a 6-atom Ta cluster on monolayer WS2, lowest flat-lying form by r2SCAN+rVV10 (remark: the flat form isn't level) → min. d(Ta–Ta), intracluster 2.50 Å, shortest interatomic distance to S in the surface 2.34 Å, total Bader charge of the cluster 2.70 e, net Hirshfeld spin moment of the cluster 0.4 μB, energy to detach the cluster from the support with its shape held frozen (positive if bound) 7.00 eV
Ta_5 on ML 1T-HfS<sub>2</sub>, energetically best mounded or standing shape by r2SCAN+rVV10 (remark: the program warned about an electronic state) → min. d(Ta–Ta), intracluster 2.59 Å, shortest interatomic distance to S in the surface 2.34 Å, total Bader charge of the cluster 3.02 e, net Hirshfeld spin moment of the cluster 0.8 μB, energy to detach the cluster from the support with its shape held frozen (positive if bound) 8.71 eV
4-atom Ta cluster on the hydroxylated α-Al<sub>2</sub>O<sub>3</sub>(0001) surface (bridging OH density 15.3 nm⁻²), most stable of the structures adsorbed flat by r2SCAN+rVV10 (remark: the flat form isn't level) → min. d(Ta–Ta), intracluster 2.39 Å, shortest interatomic distance to O in the surface 2.17 Å, total Bader charge of the cluster 0.39 e, net Hirshfeld spin moment of the cluster 0.0 μB, energy to detach the cluster from the support with its shape held frozen (positive if bound) 3.29 eV
clean m-HfO<sub>2</sub>(-111) surface with an adsorbed Ta_5 cluster, most stable of the structures adsorbed flat by r2SCAN+rVV10 → min. d(Ta–Ta), intracluster 2.47 Å, shortest interatomic distance to O in the surface 2.07 Å, total Bader charge of the cluster 1.48 e, net Hirshfeld spin moment of the cluster 2.8 μB, energy to detach the cluster from the support with its shape held frozen (positive if bound) 11.38 eV
Ta5 cluster on W(110), energetically best mounded or standing shape by r2SCAN+rVV10 → min. d(Ta–Ta), intracluster 2.46 Å, shortest interatomic distance to W in the surface 2.48 Å, total Bader charge of the cluster 1.13 e, net Hirshfeld spin moment of the cluster 0.0 μB, energy to detach the cluster from the support with its shape held frozen (positive if bound) 20.91 eV
Ta6 cluster on Cu(111), most stable of the structures adsorbed flat by r2SCAN+rVV10 → min. d(Ta–Ta), intracluster 2.48 Å, shortest interatomic distance to Cu in the surface 2.46 Å, total Bader charge of the cluster 2.06 e, net Hirshfeld spin moment of the cluster 0.8 μB, energy to detach the cluster from the support with its shape held frozen (positive if bound) 15.54 eV
3-atom Ta cluster on Ru(0001), with a full layer of H in fcc hollows, best structure found, including reacted configurations by r2SCAN+rVV10 (remark: it reacts with the surface, and a lower structure may well be missing) → min. d(Ta–Ta), intracluster 2.72 Å, shortest interatomic distance to H in the surface 1.94 Å, total Bader charge of the cluster 3.96 e, net Hirshfeld spin moment of the cluster 0.0 μB, energy to detach the cluster from the support with its shape held frozen (positive if bound) 15.67 eV
supported Ta_2 cluster on bare TiN(111), Ti-terminated, most stable of the structures adsorbed flat by PBEsol (remark: includes a change of the slab's own moment; the program warned about an electronic state; the slab's magnetism may be an artefact) → min. d(Ta–Ta), intracluster 2.42 Å, shortest interatomic distance to Ti in the surface 2.47 Å, total Bader charge of the cluster -1.11 e, net Hirshfeld spin moment of the cluster 0.0 μB, energy to detach the cluster from the support with its shape held frozen (positive if bound) 10.06 eV
a 6-atom Ta cluster on Ti(0001), lowest heaped or upright form by PBEsol (remark: the program warned about an electronic state; the slab's magnetism may be an artefact) → min. d(Ta–Ta), intracluster 2.62 Å, shortest interatomic distance to Ti in the surface 2.51 Å, net Hirshfeld spin moment of the cluster 0.0 μB, energy to detach the cluster from the support with its shape held frozen (positive if bound) 20.61 eV